Mo(110)/a-Al$_2$O$_3$/Mo(110) stack with 6.2 extra O atoms per nm², Al atom (bonded to 5 O at 1.81 to 1.94 Å; bonded to the added O; 2.6 Å into the amorphous Al2O3 from the electrode's outer plane) at interstitial O (1.1 Å outside the electrode's outer plane) in a stack
functional: r2SCAN ΔSCF
remark: atoms' shifts narrowly missed their lab check; one small model of the interface; the stack has a lower, rebuilt form; the shift's zero is unsure by a few tenths of an eV; the frozen core made Al's shifts 12% off in test molecules
shift in the aluminum 2p core-electron binding energy from its mean between 3 and 5.5 Å from the metal in defect-free amorphous Al$_2$O$_3$: -0.25 eV

a-Al$_2$O$_3$-coated a-SiO$_2$, Al atom (bonded to 3 O at 1.74 to 1.82 Å and 2 Al at 2.54 to 2.84 Å; 1.5 Å from the defect's centre; 4.3 Å into the amorphous Al2O3 from the interface) at an O vacancy (charge 0; 3.7 Å into the amorphous Al2O3 from the interface) in a stack
functional: PBEsol ΔSCF on HSE06 geometries
remark: atoms' shifts narrowly missed their lab check; one small model of the interface; the frozen core made Al's shifts 12% off in test molecules
Al 2p chemical shift from the average binding energy in the bulk-like region of the amorphous Al$_2$O$_3$ in the absence of the defect: -1.34 eV
ΔE$_{init}$(Al 2p) relative to the mean binding energy inside defect-free a-Al$_2$O$_3$: -0.84 eV
final-state shift ΔE$_{FS}$(Al 2p) vs. the mean line inside a-Al$_2$O$_3$ without the defect: -0.50 eV